First-principles data

A Zn atom (bonded to 4 O at 1.89 to 2.15 Å) in amorphous phase of InGaZnO4 (3 K/ps quench) (quenched, defect-free, sample ID 2) was studied in LAK on r2SCAN geometries (remark: such values missed their lab check; a learned potential made the glass), where its nuclear quadrupole coupling constant C_Q of ⁶⁷Zn equals -31.9 MHz.